{"formula": "C₄H₉NO₄Se", "sg": "Pc, no. 7", "case": "under an applied pressure of 4 GPa", "xc": "HSE06+D3", "theoretical band-gap energy [eV]": 4.9}
{"formula": "K₄NiPdS₄", "sg": "C2/m, no. 12", "case": "biaxially strained by -3.6% in the (001) plane, cell otherwise fixed", "xc": "DFT-r2SCAN", "theoretical band-gap energy [eV]": 1.1}
{"formula": "SrCaIrPtSn₄", "sg": "Amm2, no. 38", "case": "(001) in-plane biaxial strain of -0.5%", "xc": "HISS", "theoretical band-gap energy [eV]": 0.0}
{"formula": "CaZn", "sg": "Cmcm, no. 63", "case": "+2.4% shear deformation between [100] and [010]", "xc": "BEEF-vdW", "theoretical band-gap energy [eV]": 0.0}
{"formula": "PdGeS₃", "sg": "C2/m, no. 12", "xc": "SCAN", "theoretical band-gap energy [eV]": 1.4}
{"formula": "Ga₄SbBi₃", "sg": "R3m, no. 160", "case": "+2.25% shear deformation between [11̄00] and [0001]", "xc": "DFT-PBEsol", "theoretical band-gap energy [eV]": 0.0}
{"formula": "Ti₂I₅Br", "sg": "Amm2, no. 38", "case": "(001) in-plane biaxial strain of +1%", "xc": "DFT (LDA)", "theoretical band-gap energy [eV]": 0.0}
{"formula": "Ti₆Al₂O", "sg": "P3̄m1, no. 164", "case": "under an applied pressure of 3 GPa", "xc": "DFT-HSE06", "theoretical band-gap energy [eV]": 0.0}
{"formula": "Na₂FeH₄", "sg": "Fmmm, no. 69", "case": "spiral order, spins rotating in 120° steps", "xc": "DFT-PBEsol", "theoretical band-gap energy [eV]": 0.0}
{"formula": "Mo₃Pt₅", "sg": "Pmm2, no. 25", "case": "under uniaxial strain of +3.6% in the [100] direction", "xc": "DFT-HSE06", "theoretical band-gap energy [eV]": 0.0}
{"formula": "Ba4SrCaN2Bi2", "sg": "Cmmm", "xc": "HSE12", "theoretical band-gap energy [eV]": 0.5}
{"formula": "C₂₆H₃₄N₄", "sg": "P1̄, no. 2", "case": "under an applied pressure of 3 GPa", "xc": "PBE0", "theoretical band-gap energy [eV]": 2.8}